DFT results

- Y2Sc3Al2InN8 in Pmm2, orthorhombic, +1.8% shear deformation between [100] and [010]: HSE06+D3(BJ)-ATM calculated smallest direct gap 1.719 eV
- In2PAs in P-4m2, tetragonal: DFT-PBEsol volume 27 Å³/atom